Task: estimate the r2SCAN+rVV10 result for a-AlZrHfON (30.2 at.% Al, 9.2 at.% Zr, 2.5 at.% Hf, 36.6 at.% O and 21.5 at.% N) (remark: a learned potential made the glass).
Answer: density 4.214 g/cm³, Young's modulus 163 GPa, mean coordination of the cations 4.71, mean bond length 1.944 Å and formation energy -2.57 eV/atom

Q: What does r2SCAN with HSE06's shift give for amorphous hafnium strontium oxide (Sr/(Hf+Sr) = 0.27) (remark: a learned potential made the glass)?
A: The computed Tauc gap is 5.46 eV and the refractive index at 633 nm is 2.002.

Task: estimate the r2SCAN with HSE06's shift result for amorphous In41Sn37Al22 oxide (remark: a learned potential made the glass).
Answer: computed Tauc gap 2.51 eV and refractive index at 633 nm 2.012

Task: estimate the r2SCAN with HSE06's shift result for a-AlLaON (26.4 at.% Al, 15.5 at.% La, 48.2 at.% O and 9.9 at.% N) (remark: a learned potential made the glass).
Answer: computed Tauc gap 4.28 eV and refractive index at 633 nm 1.935

Task: estimate the r2SCAN+rVV10 result for amorphous Hf53Zr47 oxynitride with 25% N (remark: a learned potential made the glass).
Answer: density 7.769 g/cm³, Young's modulus 142 GPa, mean coordination of the cations 6.18, mean bond length 2.133 Å and formation energy -3.14 eV/atom

Q: What does a learned potential give for a-Se-Ge-Te (40 at.% Ge and 19.8 at.% Te, balance Se)?
A: The density is 4.702 g/cm³, the number density is 32.91 atoms/nm³ and the mean coordination is 2.827.

Q: What does r2SCAN+rVV10 give for amorphous indium hafnium tungsten oxide (Hf/(In+Hf+W) = 0.19, W/(In+Hf+W) = 0.07) (remark: a learned potential made the glass)?
A: The density is 7.456 g/cm³, the Young's modulus is 111 GPa, the mean coordination of the cations is 5.82, the mean bond length is 2.130 Å and the formation energy is -2.23 eV/atom.

Q: What does r2SCAN+rVV10 give for amorphous indium tin magnesium oxide (Sn/(In+Sn+Mg) = 0.31, Mg/(In+Sn+Mg) = 0.26) (remark: a learned potential made the glass)?
A: The density is 6.107 g/cm³, the Young's modulus is 117 GPa, the mean coordination of the cations is 5.54, the mean bond length is 2.108 Å and the formation energy is -2.01 eV/atom.

Q: What does r2SCAN with HSE06's shift give for amorphous silicon barium phosphorus oxide (Ba/(Si+Ba+P) = 0.3, P/(Si+Ba+P) = 0.09) (remark: a learned potential made the glass)?
A: The computed Tauc gap is 6.42 eV and the refractive index at 633 nm is 1.597.

Q: What does r²SCAN give for amorphous titanium germanium tantalum oxide (Ge/(Ti+Ge+Ta) = 0.41, Ta/(Ti+Ge+Ta) = 0.09) (remark: a learned potential made the glass)?
A: The static dielectric constant is 14.9.

Task: estimate the r2SCAN with HSE06's shift result for a-HfAlON (20.5 at.% Hf, 18.2 at.% Al, 47.2 at.% O and 14.1 at.% N) (remark: a learned potential made the glass).
Answer: computed Tauc gap 4.16 eV and refractive index at 633 nm 2.085

Task: estimate the r²SCAN result for amorphous silicon yttrium aluminum oxide (Y/(Si+Y+Al) = 0.18, Al/(Si+Y+Al) = 0.14) (remark: a learned potential made the glass).
Answer: formation energy -3.091 eV/atom

Q: What does r2SCAN+rVV10 give for amorphous silicon boron phosphorus oxide (B/(Si+B+P) = 0.34, P/(Si+B+P) = 0.29) (remark: a learned potential made the glass)?
A: The density is 2.294 g/cm³, the Young's modulus is 51.0 GPa, the mean coordination of the cations is 3.74, the mean bond length is 1.528 Å and the formation energy is -2.60 eV/atom.

Q: What does r2SCAN+rVV10 give for amorphous aluminum strontium oxide (Al0.81Sr0.19O1.405) (remark: a learned potential made the glass)?
A: The density is 3.287 g/cm³, the Young's modulus is 108 GPa, the mean coordination of the cations is 4.81, the mean bond length is 2.022 Å and the formation energy is -3.25 eV/atom.

Q: What does r2SCAN with HSE06's shift give for a-Sb-Te-Ge (35 at.% Te and 5 at.% Ge, balance Sb) (remark: a learned potential made the glass; this method failed a lab check: Tauc gap, between like materials)?
A: The computed Tauc gap is 0.265 eV.

Task: estimate the HSE06 result for amorphous As27Ge8Te65 (remark: a learned potential made the glass).
Answer: computed gap without tail states 1.33 eV